{"formula": "Ba1 O2 Rb2", "sg": "P2_1/c, monoclinic", "case": "(11-1) facet", "xc": "r2SCAN", "ionization energy [eV]": 2.2}